Computed values

| formula | space group | case | method | computed band gap [eV] | experiment |
|---|---|---|---|---|---|
| intermetallic LaSr3Pd | I4mm | - | WC | 0.00 | - |
| Mo3VS2Se6 | P3m1 | - | PBEsol+DMFT | 0.00 | - |
| strontium manganese bromide Sr2MnBr6 | R-3 | - | evGW@r2SCAN | 6.22 | - |
| tungsten molybdenum nitride W5MoN6 | P3m1 | (0001) in-plane biaxial strain of +1% | HSE06 hybrid DFT | 0.00 | - |
| ordered Ga0.5Al0.5P0.5As0.5 | Pmm2 | (001) in-plane biaxial strain of -3% | HSE06 hybrid DFT | 1.59 | - |
| Al8P5As3 | Amm2 | Amm2 order with 54% unlike pairs | HISS | 2.30 | - |
| SiP2O6F2 | P-3 | (0001) in-plane biaxial strain of +0.75% | HSE06+D3 | 8.51 | - |
| C4H8I4Sn | P-421c | +1.5% biaxial strain in (110), no Poisson relaxation | HSE06+D3 | 4.24 | - |
| He (helium) | Im-3m | at a pressure of 1.5 GPa | rVV10 | 18.03 | - |
| LuSF | R-3m | +1.12% shear, axes [0001] and [11-20] | DD-PBE0 | 3.84 | - |
| intermetallic Pt2ZnPb2 | P-3m1 | - | rev-vdW-DF2 | 0.00 | - |
| MoSnS2Se2 | C2/m | - | HSE06 hybrid DFT | 0.00 | - |
| Au2In2S3Te | C2 | - | HSE06 hybrid DFT | 1.61 | - |
| In2SnTe | Pmn21 | - | AM05 | 0.00 | - |
| intermetallic Mo2WPt6Cu3 | Cmmm | (001) in-plane biaxial strain of +2% | HISS | 0.00 | - |
| C6H6N2O2 | Pna21 | at a pressure of 2 GPa | HSE06+D3 | 3.79 | - |
| tetragonal β-bismuth oxide | - | under uniaxial strain of +1% in the [110] direction | HSE06 hybrid DFT | 2.83 | unstrained Bi2O3 (β, P-421c): band gap 2.58 eV (indirect) |
| InSe (indium monoselenide) | Pnnm | - | HSE06 hybrid DFT | 0.90 | InSe (layered): band gap 1.29 eV (indirect) |
| ordered Pb3Zn2SeTe0.5S3.5 | Pm | - | B3LYP | 1.81 | - |
| Gd2CN2O2 | P-3m1 | - | DSH | 5.83 | - |
| Zr8Cu2AsP | P4/m | at 20 GPa | OFR2 | 0.00 | - |
| Rb2LiAsF6 | Fm-3m | under uniaxial strain of -3.6% in the [001] direction | HSE06 hybrid DFT | 5.94 | - |
| intermetallic AgInSn | P4mm | at a pressure of 4 GPa | WC | 0.00 | - |
| ordered In0.75Al0.25P0.75As0.25 | P3m1 | -2.25% biaxial strain in (0001), no Poisson relaxation | TASK | 1.74 | - |